Simulation summary

Calculations on an antipolar Pbca ZrO2 (010) slab in vacuum (6 cation layers) (indexed with a = 10.1 Å, b = 5.3 Å, c = 5.1 Å, coverage of 5 H2O per 51 Å² on each surface) with r2SCAN+rVV10 (remark: not checked against measurements) yield a cation sublattice layer spacing L1–L2 (L1 at the surface, both faces averaged) of 2.648 Å, a cation sublattice layer spacing L2–L3 (L1 at the surface, both faces averaged) of 2.631 Å and a cation sublattice layer spacing L3–L4 (L1 at the surface, both faces averaged) of 2.632 Å. With r2SCAN+rVV10, we obtain for a free-standing (101) slab of polar orthorhombic (Pca21) Hf0.5Zr0.5O2 with 8 cation layers (polar axis c, Hf and Zr in alternate planes, with 1 × (O²⁻ added on the positive face and O²⁻ taken off on the negative face) per 37 Å² cell) (remark: not checked against measurements; it may have no barrier to the lower form; only metastable) an interplanar spacing of cation planes 1 and 2, indexed from the surface the polarization points toward of 1.662 Å, an interplanar spacing of cation planes 2 and 3, indexed from the surface the polarization points toward of 1.821 Å, an interplanar spacing of cation planes 3 and 4, indexed from the surface the polarization points toward of 1.732 Å, an interplanar spacing of cation planes 4 and 5, indexed from the surface the polarization points toward of 1.868 Å, an interplanar spacing of cation planes 5 and 6, indexed from the surface the polarization points toward of 1.771 Å and an interplanar spacing of cation planes 6 and 7, indexed from the surface the polarization points toward of 1.861 Å. Calculations on a free-standing (100) film of 4 cation layers cut from polar orthorhombic (Pca21) HfO2 (polar axis c, bare) with r2SCAN+rVV10 (remark: not checked against measurements) yield a cation sublattice layer spacing L1–L2 (L1 at the surface, both faces averaged) of 2.662 Å and a cation sublattice layer spacing L2–L3 (L1 at the surface, both faces averaged) of 2.667 Å.